Simulation summary

Fe-Co compound Fe2Co [I4/mmm], transition: Curie by PBE force theorem, Monte Carlo → Curie temperature from the magnetic force theorem 1741 K
Co-Zn compound Co6Zn [R-3], transition: Curie by PBE force theorem, Monte Carlo → Curie temperature from the magnetic force theorem 1091 K